Pt [Fm-3m], step along [011] on the (100) surface, vicinal model: unreconstructed (7 -1 1), single-height steps, terrace width = 9.7 Å by RPBE on rescaled PBEsol geometries (remark: such dipoles came out smaller than the few measured ones) => electric dipole moment of one repeat length of step (positive for work function change ΔΦ < 0) 0.047 D